Simulation summary

Crystal, Symmetry, Case, Theory, Remark, Result
"HfO2 + 6.25 at.% Mg (cation basis), orthorhombic Pbca, antipolar, with 3.12% of O sites empty to balance the dopant charge", -, "zero external stress, random alloy modelled by one Hf30Mg2O62 SQS", LDA, not checked against measurements, smallest pseudocubic lattice constant 4.952 Å; middle pseudocubic lattice parameter 5.014 Å; long-axis lattice parameter of the pseudocubic cell 5.150 Å
monoclinic HfO2, "P2_1/c, No. 14", "complex formed by N at an interstitial site and H at an interstitial site, net spin moment: 1 μB for charge +1, 0 μB for charge 0, metastable defect configuration for charge 0", HSE, one charge is never the lowest (negative U); the host also self-traps holes; such values missed their lab check, full width at half maximum of the emission band at 0 K for hole capture at charge 0 0.55 eV
"bare Si0.5Ge0.5(100), with buckled dimers (p(2×2))", -, "N atom (bonded to 2 C, and to Si of the surface) of intact adsorbed pyridine, coverage 0.82 per nm²", HSE06 ΔSCF on r2SCAN+rVV10 geometries, "not checked against measurements; one random arrangement of the alloy; less sure, as electrons probably drifted into a level that the hole pulls down", core-level N 1s binding-energy shift (relative to N bonded to 2 C in gaseous pyridine) 0.86 eV
rock-salt TiC, -, Sc on the Ti site, GGA-PBEsol, not checked against measurements, "one third of the trace of the isotropic elastic dipole tensor, Tr(P)/3 (positive if the defect expands the lattice) 6.6 eV"